First-principles data

Within r²SCAN+rVV10 with HSE06 band edges, monolayer ZrSeS stacked on monolayer PtSTe (remark: unreliable, as it has next to no gap) is found to have a conduction band discontinuity ΔE_c (positive if higher in ZrSeS) of -0.917 eV.